Calculated properties

With RPBE + harmonic transition-state theory on rescaled rev-vdW-DF2 geometries and vibrations, we obtain for outward migration of carbon at the Al/Ni-terminated (110) surface of NiAl (1.4 C atoms/nm², from its most stable site 2.15 to 4.3 Å deep to that up to 2.15 Å deep) (remark: not checked against measurements; a whole plane shifted sideways, so it may depend on the slab's size) a log₁₀ rate constant (s⁻¹) at 200 °C of 11.9, a log₁₀ rate constant (s⁻¹) at 300 °C of 12.1 and a log₁₀ rate constant (s⁻¹) at 400 °C of 12.3.
With HSE06 hybrid DFT, we obtain for Si-site Fe in low quartz (SiO2) (charge -2, spin 2, about C2 symmetry, nucleus: Si with 4 O at 1.55 to 1.65 Å, 3.14 Å from the atom with the most spin, mean of 2 alike) an atomic spin population (Voronoi partitioning) of 0.008 electrons, a s contribution to the site's PAW-sphere spin magnetisation of 0.001 electrons, a l = 1 component of the spin population in the atom's PAW sphere of 0.003 electrons and an integrated d spin density inside the atomic PAW sphere of 0.003 electrons.
Calculations on interstitial Cu in alpha-TeO2 in P41212 (with the pure elements as reservoirs) with rev-vdW-DF2 with HSE06 band edges (remark: a lower state may be missing; not checked against measurements) yield a defect formation energy with E_F halfway between the VBM and CBM of 1.21 eV and a lowest-formation-energy charge state at midgap of 1 e.
With rev-vdW-DF2, we obtain for Hf(NEtMe)4 adsorbed on Ru(0001), with a full layer of H in fcc hollows (coverage 0.63 per nm², reacted: HfC12H33N4 (with H from the surface, unbound)) (remark: not checked against measurements; other products may be lower) an adsorption energy of the reacted state relative to the gas-phase molecule (negative if exothermic) of -1.36 eV.
Calculations on a Si atom (bonded to 1 O at 1.66 Å, 2 Ge at 2.41 to 2.43 Å and 1 Si at 2.44 Å; 0.7 Å into the Si0.25Ge0.75 from the interface) in a stack of SiO2 on relaxed Si0.25Ge0.75(001) with HSE06 hybrid DFT (remark: one small model of the interface; the alloy is an ordered stand-in) yield a ground-state intrinsic atomic orbital (IAO) charge on the silicon atom of 0.57 e.
Calculations on GaMe3 adsorbed on bare Si(100), with buckled dimers (p(2×2)) (coverage 0.85 per nm², intact) with r2SCAN+rVV10 (remark: at best metastable, as a reacted form is lower in r2SCAN+rVV10) yield a d_min(Ga_ads-Si_surf) of 2.65 Å and a maximum adsorption-induced Ga–C bond length change of 0.038 Å.
With r2SCAN meta-GGA, we obtain for a Ga atom (bonded to 4 O; 3.71 Å from the defect) at an O vacancy holding one H (charge +1; as H on metal; the missing O was bonded to 2 In and 1 Zn; nearest metals In at 2.1 Å, Zn at 2.5 Å, In at 2.6 Å, Zn at 2.9 Å and Zn at 3.7 Å) in low-density amorphous structure of InGaZnO4 at 4.75 grams per cubic centimetre (remark: such values missed their lab check; a learned potential made the glass) a ⁷¹Ga quadrupolar coupling constant C_Q of -18.3 MHz and a quadrupolar asymmetry of 0.39.
With HSE06 ΔSCF on r2SCAN+rVV10 geometries, we obtain for a surface O atom (bonded to 3 Hf; 3.9 Å below the adsorbate-free surface's top heavy atom) beside intact adsorbed HfCp(NMe2)3 on amorphous HfO2 with a surface OH density of 6.7 nm⁻² (coverage 0.84 per nm²) (remark: its lab check passed, but had no case like this; one small patch, and a learned potential made the glass; at best metastable, as a reacted form is lower; a bond of the surface opens) an O 1s binding energy (referenced to the vacuum level of the adsorbate-free surface, calibrated to one measured line) of 534.27 eV and a ΔE_B(O 1s) relative to the substrate line of -0.08 eV.